Calculated properties

Task: estimate the rev-vdW-DF2 result for the reaction MoH2(cyclo[CCHCHCHCH])(Cp)* → MoH2(Cp)* + cyclo[CCHCHCHCH]* on Mo/Si-terminated tetragonal MoSi2(110) (remark: this method puts whole depositions too far uphill; an adsorbate's ring lies on the surface, and has nearly left its metal).
Answer: ΔE_rxn (species adsorbed separately) 0.48 eV

Task: estimate the PBEsol ΔSCF on r²SCAN geometries result for S on O's site next to Sr on Hf's site in monoclinic HfO2 [P21/c] (charge +2, on the O site with 3 Hf at 2.04 to 2.14 Å, atom: Sr with 7 O at 2.22 to 2.82 Å and 1 S at 3.00 Å, part of the defect) (remark: such values missed their lab check, which had only other elements).
Answer: Sr 3d core-level binding energy shift relative to substitutional Sr on the Hf site in charge state -2 2.37 eV

Q: What does r²SCAN ΔSCF on r²SCAN+rVV10 geometries give for a C atom (in C3H7O2V; bonded to H, O and 2 C) of the adsorbed product of the step O-H* + O-VO(OiPr)2* → (O)2VO(OiPr)* + iPrOH (earlier: VO(OiPr)3 binds at O-H and loses OiPr as iPrOH) on amorphous SiO2 with 4.1 OH per nm² (coverage 0.69 per nm²) (remark: its lab check passed, but had no case like this; one small patch, and a learned potential made the glass; the surface is metastable, as it has a lower form; the product may have lower forms)?
A: The C 1s core-level binding energy (CLBE, from the surface's pre-adsorption vacuum level, aligned to one measured peak) is 292.51 eV.

Task: estimate the r²SCAN result for an O atom (bonded to 2 In and 2 Ga; 3.97 Å from the defect) at an O vacancy holding one H (charge -1; as H on metal; the missing O was bonded to 2 In and 2 Zn; nearest metals In at 1.7 Å, Zn at 1.9 Å, In at 2.1 Å, Zn at 2.4 Å and Ga at 3.4 Å) in amorphous InGaZnO₄ quenched at 3 K/ps (remark: not checked against measurements; a learned potential made the glass; it may ionize in a larger cell; metals trap two of the electrons, and in HSE06 such forms are almost never as stable as charge +1; without the cell's charged background, about 0.2 eV higher per unit of positive charge; with the core hole its sign may differ).
Answer: O 1s binding energy shift in the initial-state approximation, relative to the O mean in the pristine film 0.62 eV and initial-state contribution to the O 1s binding energy shift, referenced to the same atom with no defect present -0.12 eV

Task: estimate the LAK with a full core hole on r²SCAN geometries result for an O atom (neighbours In at 2.05 Å (which has 5 O), In at 2.11 Å (6 O), In at 2.12 Å (5 O)) in amorphous In-Ga oxide (In:Ga = 3:1) (defect-free, quenched sample 8, 1 eV broadening, energy scale calibrated to ZnO's measured peak) (remark: such values missed their lab check; a learned potential made the glass).
Answer: position of the 5th of 5 absorption peaks at the O K edge 546.1 eV

Q: What does rev-vdW-DF2 give for the band of the rock of NH2 bonded to Si (4 modes per cell) at the reacting site before the step N-H* + SiMe3(NMe2) → N-SiMe2(NMe2)* + CH4 on β-Si₃N₄(0001) with 6.0 NH₂/nm² and 6.0 NH/nm² (1.5 nm² cell) (remark: not checked against measurements)?
A: The IR band intensity per simulation cell (electric field along the surface normal) is 8.9 km/mol.

Q: What does HSE06 on r²SCAN geometries give for copper on the indium sublattice at the In-core 90° Shockley partial dislocation in InP [F-43m, no. 216] (Burgers vector 1/6⟨112⟩, line along ⟨110⟩, glide plane (111), core structure: glide set, with the double-period reconstruction, one defect per 16.7 Å of line) (remark: not checked against measurements)?
A: The lowest-formation-energy charge state in the dislocation core, EF − EV = 64% of Eg is 0.00 e, the lowest-formation-energy charge state in the bulk crystal, EF − EV = 64% of Eg is -2 e, the core-site defect level (+2/0) above bulk Ev is 0.85 eV, the Fermi level above the bulk VBM at which the defect in the bulk changes between charge states 0 and -1 is 0.21 eV and the Fermi level above the bulk VBM at which the defect in the bulk changes between charge states -1 and -2 is 0.65 eV.

Q: What does r²SCAN give for the arsenic interstitial (Asᵢ) in WO₃ [P2₁/c, no. 14]?
A: The nearest-neighbour As–O distance, charge state +5 is 1.83 angstrom.

Task: estimate the HISS result for a missing aluminum atom (V_Al) in rhombohedral LaAlO₃ (net spin 1 μB at charge 0 and 0 μB at charge -1) (remark: the same atoms are lower as another defect; one charge is never the lowest (negative U)).
Answer: mass-weighted displacement ΔQ between charge states 0 and -1 4.52 amu^½ Å and maximum atomic displacement between charge states 0 and -1 0.53 angstrom

Q: What does r²SCAN+rVV10 + harmonic transition-state theory on rescaled rev-vdW-DF2 geometries and vibrations give for inward hopping of N atoms at the stepped (321) facet of Mo (the most weakly bound atom of an adsorbed layer of 5.4 N atoms/nm² (3 per cell), with the others left on the surface, from its most stable site up to 2.15 Å deep to that 2.15 to 4.3 Å deep) (remark: not checked against measurements)?
A: The log10 k (k in s⁻¹) at 200 °C is -5.5, the log10 k (k in s⁻¹) at 300 °C is -2.2 and the log10 k (k in s⁻¹) at 400 °C is 0.0.

Q: What does transition-state theory on rev-vdW-DF2 on r²SCAN+rVV10 geometries give for one HCl molecule in GeS₂ in non-crystalline form (remark: not checked against measurements; a learned potential made the glass; for the intact gas, which may also react with the glass; may be too low, as a cell with no path isn't counted; uncertain by an order of magnitude or more; a real film may be far more permeable; in some cells the top is approximate, as no saddle converged)?
A: The log₁₀[P/(mol m⁻¹ s⁻¹ Pa⁻¹)] for the dilute gas at 200 °C, 4-cell median is -19.6 and the log₁₀[P/(mol m⁻¹ s⁻¹ Pa⁻¹)] for the dilute gas at 400 °C, 4-cell median is -18.2.

Task: estimate the r²SCAN+rVV10//rev-vdW-DF2 result for the reaction Ru(C2H5)Cp(CO)2* → Ru(C2H5)(CO)2* + (Cp)* on Ru(10-15) precovered with 8.9 CO per nm² (1.69 nm² cell) (remark: the same calculation in rev-vdW-DF2 missed its lab check on clean surfaces' barriers; the barrier may be far too high, as the path may not begin at the reactant's lowest pose; DFT didn't follow the whole path; it binds differently on the clean surface; the clean surface's value is doubtful).
Answer: transition-state energy relative to that on the clean surface, both referenced to the gas phase 1.29 eV

Q: What does DD-PBE0 on HSE06 geometries give for the nitrogen-silver pair (N_O–Ag_Zn) in ZnO (charge +1, spin 1/2, about Cs symmetry, nucleus: N with 1 O at 1.27 Å, 1 Zn at 1.99 Å and 1 Ag at 2.12 Å, part of the defect and with the most spin) (remark: this charge is never the stable one; the ground state is unsure)?
A: The isotropic hyperfine parameter A_iso of ¹⁴N is 24.3 MHz, the ¹⁴N anisotropic hyperfine constant b (A∥ = a + 2b) is 30.9 MHz, the quadrupolar coupling constant CQ for nitrogen-14 is 2.30 MHz and the local spin population from Voronoi analysis is 0.947 electrons.

Q: What does HSE06 on r²SCAN geometries give for an O atom (bonded to 1 In and 3 Zn; 2.81 Å from the defect) at interstitial H (charge -1; as a hydroxyl; nearest metals In at 2.6 Å, Zn at 2.7 Å, In at 2.7 Å, Zn at 2.9 Å and Zn at 2.9 Å) in amorphous In-Zn mixed oxide with a molar In-to-Zn ratio of 1:3 (remark: such values missed their lab check; a learned potential made the glass; it may ionize in a larger cell; metals trap two of the electrons, and in HSE06 such forms are almost never as stable as charge +1; includes a lasting rearrangement of the glass; the sign means little, as η is near 1)?
A: The ¹⁷O quadrupolar coupling constant C_Q is 3.06 MHz.

Q: What does HSE06 give for C on Al's site in wurtzite AlN [P63mc] (net spin 1 μB at charge -2 and 0 μB at charge -3, in a metastable form at charge -3) (remark: it has rearranged away from the named sites; one charge is never the lowest (negative U); one vibration describes it poorly; such barriers missed their lab check, and real ones can be far lower)?
A: The classical electron capture barrier at charge -2 from the configuration coordinate diagram is 0.87 eV, the activation barrier for capture of an electron at charge -2, Marcus model is 0.22 eV and the Marcus barrier for valence-band hole capture by the -3 charge state is 2.05 eV.

Q: What does r²SCAN+rVV10//rev-vdW-DF2 give for CHCHCCHC* → CHCCHC* + CH* on Rh(100) (remark: not checked against measurements)?
A: The ΔE_rxn (species adsorbed separately) is -0.67 eV.